tetragonal Fe2Sr2OSe2F2 [I4/mmm, tetragonal] (at 12 GPa) was studied in PBEsol, where its frequency of the lowest Γ-point optical mode (negative values denote imaginary frequencies) equals 107.5 cm⁻¹.